Computed values

compound & space group & method & bulk elastic modulus [GPa] \\
\hline
Ag1 Ga1 Mg2 Se4 & I-42m & PET-OMat-S (machine-learned potential) & 46 \\
Mo1 O6 Y3 & R-3 & Hartree-Fock & 163 \\
ordered InSe0.5S0.5 & Imm2 & rVV10 & 29 \\
Mo1 S2 Te2 W1 & Pm & PET-OMat-S+D3(BJ) (machine-learned potential) & 68 \\
Cr4 V3 W1 & Im-3m & MACE-MPA-0 (machine-learned potential) & 287 \\
Cr1 P1 S3 Te1 & C2/m & rVV10 & 29 \\
Al1 Bi3 Cs3 Ga2 H3 & R3 & r²SCAN & 24 \\
Al4 Fe1 Ga2 Y2 & I4/mmm & MACE-MPA-0 (machine-learned potential) & 80 \\